crystal, space group, case, method, bond length N-O (at the defect) [Å]
baddeleyite-type hafnium(IV) oxide, -, "N interstitial defect complexed with Sn on the Hf site, charge state 0, 3-fold coordinated O site, C1 symmetry", RPBE at r2SCAN's lattice, 1.339
HfZrO4, Pc, "N on O's site next to Sr on Hf's site, polar orthorhombic phase, Hf and Zr in alternate (001) planes, charge 0, at a 3-fold site of O, C1 symmetry", PBEsol at r2SCAN's lattice, 1.384
alpha-quartz silicon(IV) oxide, "P3₂21, no. 154", "N on the O site complexed with Hf on the Si site, charge state +2, C1 symmetry", HSE06 at r2SCAN's lattice, 1.311